Calculated properties

When the reaction O-H* + ZnEt2 → O-ZnEt* + C2H6 (ZnEt2 = diethylzinc) at a full inhibitor layer of aniline (bound by aniline + OH* → C6H6N* + H2O; 4.2 per nm²) on amorphous HfO2 with 6.7×10¹⁴ OH/cm² (1.19 nm² slab cell, gas phase at 10 Pa) is calculated with transition-state theory on optB88-vdW//r2SCAN+rVV10 (remark: not checked against measurements; one patch of a glass that a learned potential made; with estimated vibrations), the log10 of the net turnover frequency in s⁻¹ at 150 °C, neglecting competing reactions is -10.0, the log10 of the net turnover frequency in s⁻¹ at 250 °C, neglecting competing reactions is -8.4 and the log10 of the net turnover frequency in s⁻¹ at 350 °C, neglecting competing reactions is -7.4.
We ran transition-state theory on rev-vdW-DF2//r2SCAN+rVV10 on the reaction Ru(tmm)(CO)3 → Ru(tmm)(CO)2* + CO (Ru(tmm)(CO)3 = tricarbonyl(trimethylenemethane)ruthenium) at a full inhibitor layer of bis(dimethylamino)dimethylsilane (bound by SiMe2(NMe2)2 + H* → SiC4H12N* + C2H7N; 0.7 per nm²) on methylated a-SiO2 representing SiOCH, with surface densities of 2.8 nm⁻² for Si-CH3 and 1.4 nm⁻² for OH (1.45 nm² slab cell, gas phase at 10 Pa) (remark: not checked against measurements; a spectator ligand has slipped on or left its metal; from a constrained structure, not a true saddle; one patch of a glass that a learned potential made; the constraint may raise the top; the slab may have a lower form; the true top may be higher; with estimated vibrations) and found that its log10 of the net turnover frequency in s⁻¹ at 150 °C, neglecting competing reactions is -25.6, its log10 of the net turnover frequency in s⁻¹ at 250 °C, neglecting competing reactions is -20.8 and its log10 of the net turnover frequency in s⁻¹ at 350 °C, neglecting competing reactions is -17.6.
We ran transition-state theory on r2SCAN+rVV10 on the reaction C8H10N* + H2O → PhNMe2 + OH* at a full inhibitor layer of N,N-dimethylaniline (bound by PhNMe2 → C8H10N* + ½ H2; 2.0 per nm²) on bare W(110) (1.48 nm² cell, gas at 10 Pa) (remark: this method missed its lab check on layers' densities and losses; a higher saddle may lie on the way; a lower path may exist; the loss may only thin the layer) and found that its log10 of the net turnover frequency in s⁻¹ at 150 °C, neglecting competing reactions is -14.5, its log10 of the net turnover frequency in s⁻¹ at 250 °C, neglecting competing reactions is -10.2, its log10 of the net turnover frequency in s⁻¹ at 350 °C, neglecting competing reactions is -8.0 and its log10 of the net turnover frequency in s⁻¹ at 450 °C, neglecting competing reactions is -6.7.
When the reaction [C6H6N]* + HfCp2Me2 → Me* + [C6H6N]Hf(C5H5)2Me (HfCp2Me2 = bis(cyclopentadienyl)dimethylhafnium) at a full inhibitor layer of aniline (bound by aniline → C6H6N* + ½ H2; 5.4 per nm²) on clean Cu(111) surface (1.48 nm² slab cell, gas phase at 10 Pa) is calculated with transition-state theory on rev-vdW-DF2//r2SCAN+rVV10 (remark: not checked against measurements; a higher saddle may lie on the way; a surface atom is drawn up, over an unknown barrier; an inhibitor lifts off the surface, over an unknown barrier; from a constrained structure, not a true saddle; includes a rearrangement of the surface; the top may be a constrained point on the way into the layer; with estimated vibrations), the log10 of the net turnover frequency in s⁻¹ at 150 °C, neglecting competing reactions is -17.0, the log10 of the net turnover frequency in s⁻¹ at 250 °C, neglecting competing reactions is -14.1 and the log10 of the net turnover frequency in s⁻¹ at 350 °C, neglecting competing reactions is -12.1.
We ran transition-state theory on r2SCAN+rVV10 on the reaction N-H* + Cu(dmap)2 → N-Cu(dmap)* + Hdmap (Cu(dmap)2 = bis(1-dimethylamino-2-propoxo)copper) on amorphous Si3N4 with 4.3 NH2 and 4.3 NH per nm² (2.33 nm² cell, gas at 10 Pa) (remark: this method missed its lab check on sticking probabilities; its edge-sharing tetrahedra may be unusually reactive; one patch of a glass that a learned potential made; the slab has a lower form) and found that its log10 of the net turnover frequency in s⁻¹ at 150 °C, neglecting competing reactions is 1.2, its log10 of the net turnover frequency in s⁻¹ at 250 °C, neglecting competing reactions is 1.9, its log10 of the net turnover frequency in s⁻¹ at 350 °C, neglecting competing reactions is 1.5 and its log10 of the net turnover frequency in s⁻¹ at 450 °C, neglecting competing reactions is 1.0.
When the reaction Mo(CO)6 → Mo(CO)5* + CO* at a full inhibitor layer of ethanol (bound by EtOH → C2H5O* + ½ H2; 6.7 per nm²), less one molecule per cell, on bare (100) face of TiN (1.78 nm² slab cell, gas phase at 10 Pa) is calculated with transition-state theory on r2SCAN+rVV10 (remark: not checked against measurements; a product has no bond to the surface, and might desorb; the product can fall back, so it assumes a further step that takes 1 s; with estimated vibrations), the log10 of the net turnover frequency in s⁻¹ at 150 °C, neglecting competing reactions is -22.1, the log10 of the net turnover frequency in s⁻¹ at 250 °C, neglecting competing reactions is -20.9 and the log10 of the net turnover frequency in s⁻¹ at 350 °C, neglecting competing reactions is -20.1.
We ran transition-state theory on optB88-vdW//r2SCAN+rVV10 on the reaction O-H* + Ru(EtCp)2 → O-Ru(EtCp)* + EtCpH (Ru(EtCp)2 = bis(ethylcyclopentadienyl)ruthenium) at a full inhibitor layer of aniline (bound by aniline + OH* → C6H6N* + H2O; 2.7 per nm²), less one molecule per cell, on Mo native oxide, modeled as a-MoO3 with 4.1 OH/nm² (1.46 nm² slab cell, gas phase at 10 Pa) (remark: not checked against measurements; an unconfirmed saddle; one patch of a glass that a learned potential made; with estimated vibrations) and found that its log10 of the net turnover frequency in s⁻¹ at 150 °C, neglecting competing reactions is -6.8, its log10 of the net turnover frequency in s⁻¹ at 250 °C, neglecting competing reactions is -4.6 and its log10 of the net turnover frequency in s⁻¹ at 350 °C, neglecting competing reactions is -3.1.
We ran transition-state theory on optB88-vdW//r2SCAN+rVV10 on the reaction [C2H3O2]* + Ru(acac)3 → acac* + [C2H3O2]Ru(acac)2* (Ru(acac)3 = tris(acetylacetonato)ruthenium) at a full inhibitor layer of acetic acid (bound by AcOH → C2H3O2* + ½ H2; 7.6 per nm²), less one molecule per cell, on clean Ru(0001) surface (1.57 nm² slab cell, gas phase at 10 Pa) (remark: not checked against measurements; from a constrained structure, not a true saddle; its electronic state is in doubt; the final products' energy is unknown; with estimated vibrations) and found that its log10 of the net turnover frequency in s⁻¹ at 150 °C, neglecting competing reactions is -59.8, its log10 of the net turnover frequency in s⁻¹ at 250 °C, neglecting competing reactions is -49.6 and its log10 of the net turnover frequency in s⁻¹ at 350 °C, neglecting competing reactions is -42.8.
We ran transition-state theory on optB88-vdW//r2SCAN+rVV10 on the reaction RuCp2 → Ru(C5H5)* + C5H5* (opening one of the surface's Si-Si bonds; RuCp2 = bis(cyclopentadienyl)ruthenium) on silicon (100) surface, 2×1 dimer reconstruction, with one chlorine atom on each dimer atom (1.18 nm² slab cell, gas phase at 10 Pa) (remark: r2SCAN+rVV10 missed its lab check on sticking probabilities; the product can fall back, so it assumes a further step that takes 1 s; with estimated vibrations) and found that its log10 of the net turnover frequency in s⁻¹ at 150 °C, neglecting competing reactions is -44.8, its log10 of the net turnover frequency in s⁻¹ at 250 °C, neglecting competing reactions is -38.8, its log10 of the net turnover frequency in s⁻¹ at 350 °C, neglecting competing reactions is -34.7 and its log10 of the net turnover frequency in s⁻¹ at 450 °C, neglecting competing reactions is -31.7.
When the reaction O-H* + Hf(MeCp)2Me(OMe) → O-Hf(MeCp)2Me* + MeOH (Hf(MeCp)2Me(OMe) = methoxo(methyl)bis(methylcyclopentadienyl)hafnium) on amorphous InGaZnO4 with 6.9×10¹⁴ OH/cm² (1.16 nm² slab cell, gas phase at 10 Pa) is calculated with transition-state theory on optB88-vdW//r2SCAN+rVV10 (remark: r2SCAN+rVV10 missed its lab check on sticking probabilities; one patch of a glass that a learned potential made; the slab has a lower form; with estimated vibrations), the log10 of the net turnover frequency in s⁻¹ at 150 °C, neglecting competing reactions is 4.1, the log10 of the net turnover frequency in s⁻¹ at 250 °C, neglecting competing reactions is 4.1, the log10 of the net turnover frequency in s⁻¹ at 350 °C, neglecting competing reactions is 4.0 and the log10 of the net turnover frequency in s⁻¹ at 450 °C, neglecting competing reactions is 3.7.
When the reaction N-H* + Hf(NMe2)4 → N-Hf(NMe2)3* + HNMe2 (Hf(NMe2)4 = tetrakis(dimethylamido)hafnium) on θ-TaN(0001), with a full layer of NH in the places of the next N (0.89 nm² cell, gas at 10 Pa) is calculated with transition-state theory on optB88-vdW//r2SCAN+rVV10 (remark: r2SCAN+rVV10 missed its lab check on sticking probabilities; a structure isn't fully relaxed; crowded by its periodic images; its electronic state is in doubt), the log10 of the net turnover frequency in s⁻¹ at 150 °C, neglecting competing reactions is -5.1, the log10 of the net turnover frequency in s⁻¹ at 250 °C, neglecting competing reactions is -5.5, the log10 of the net turnover frequency in s⁻¹ at 350 °C, neglecting competing reactions is -5.8 and the log10 of the net turnover frequency in s⁻¹ at 450 °C, neglecting competing reactions is -6.0.
We ran transition-state theory on optB88-vdW//r2SCAN+rVV10 on the reaction Hf(OiPr)4 → C12H27HfO4* + H* (by C-H scission; Hf(OiPr)4 = tetraisopropoxohafnium) on clean Pt(111) surface (1.67 nm² slab cell, gas phase at 10 Pa) (remark: r2SCAN+rVV10 missed its lab check on sticking probabilities; its electronic state is in doubt) and found that its log10 of the net turnover frequency in s⁻¹ at 150 °C, neglecting competing reactions is 4.1, its log10 of the net turnover frequency in s⁻¹ at 250 °C, neglecting competing reactions is 4.1, its log10 of the net turnover frequency in s⁻¹ at 350 °C, neglecting competing reactions is 4.0 and its log10 of the net turnover frequency in s⁻¹ at 450 °C, neglecting competing reactions is 4.0.
When the reaction HfCl4 → HfCl3* + Cl* at a full inhibitor layer of aniline (bound by aniline → C6H6N* + H*; 2.7 per nm²), less one molecule per cell, on bare amorphous Al2O3 (1.11 nm² cell, gas at 10 Pa) is calculated with transition-state theory on optB88-vdW//r2SCAN+rVV10 (remark: not checked against measurements; one patch of a glass that a learned potential made; the product can fall back, so it assumes a further step that takes 1 s; with estimated vibrations), the log10 of the net turnover frequency in s⁻¹ at 150 °C, neglecting competing reactions is -2.2, the log10 of the net turnover frequency in s⁻¹ at 250 °C, neglecting competing reactions is -1.7 and the log10 of the net turnover frequency in s⁻¹ at 350 °C, neglecting competing reactions is -1.5.
When the reaction Mo(cht)(CO)2* + H2 → MoH(CO)2(cht·H)* on Cu2O(100) with 5.6 bridging OH per nm² (a model of copper's native oxide), carrying the product of Mo(cht)(CO)3 → Mo(cht)(CO)2* + CO (1.43 nm² slab cell, gas phase at 10 Pa) is calculated with transition-state theory on optB88-vdW//r2SCAN+rVV10 (remark: not checked against measurements; the product can fall back, so it assumes a further step that takes 1 s; the reference surface relaxed to a lower form; with estimated vibrations), the log10 of the net turnover frequency in s⁻¹ at 150 °C, neglecting competing reactions is -18.0, the log10 of the net turnover frequency in s⁻¹ at 250 °C, neglecting competing reactions is -16.5, the log10 of the net turnover frequency in s⁻¹ at 350 °C, neglecting competing reactions is -15.5 and the log10 of the net turnover frequency in s⁻¹ at 450 °C, neglecting competing reactions is -14.7.